First-principles data

amorphous GaZnO_x (Ga/Zn = 1/1), Zn atom (neighbours O at 1.93, 1.98, 2.05 and 2.12 Å; nearest metal Zn at 2.60 Å; 4.77 Å from the defect) at an O vacancy holding one H (charge 0; as H on metal; the missing O was bonded to 1 Ga and 2 Zn; nearest metals Ga at 1.7 Å, Zn at 2.0 Å, Zn at 2.1 Å, Ga at 2.9 Å and Zn at 3.3 Å) by LAK on r2SCAN geometries (remark: not checked against measurements; a learned potential made the glass; it may ionize in a larger cell; the isotropic part lacks core polarization; this form is never the stable one in HSE06) → isotropic ⁶⁷Zn hyperfine coupling constant 20.2 MHz, ⁶⁷Zn hyperfine principal value (smallest in magnitude) 19.9 MHz, intermediate-magnitude ⁶⁷Zn A-tensor principal component 20.0 MHz, ⁶⁷Zn hyperfine coupling Azz (largest-magnitude principal value) 20.8 MHz
a-In–Ga–Zn–O with cation ratio In:Ga:Zn = 1:2:1, Zn atom (neighbours O at 1.87, 1.93 and 1.93 Å; nearest metal Ga at 3.13 Å; 2.02 Å from the defect) at an O vacancy with two H 2.4 and 2.7 Å away (charge +1; as H2; the missing O was bonded to 1 In, 1 Ga and 1 Zn; the metals nearest to the vacant site are Ga at 2.0 Å, Zn at 2.0 Å, In at 2.9 Å, Ga at 3.1 Å and Ga at 3.2 Å) by r²SCAN (remark: not checked against measurements; a learned potential made the glass; the isotropic part lacks core polarization; this form is never the stable one in HSE06) → isotropic ⁶⁷Zn hyperfine coupling constant 81.5 MHz, ⁶⁷Zn hyperfine principal value (smallest in magnitude) 74.3 MHz, intermediate-magnitude ⁶⁷Zn A-tensor principal component 76.9 MHz, ⁶⁷Zn hyperfine coupling Azz (largest-magnitude principal value) 93.2 MHz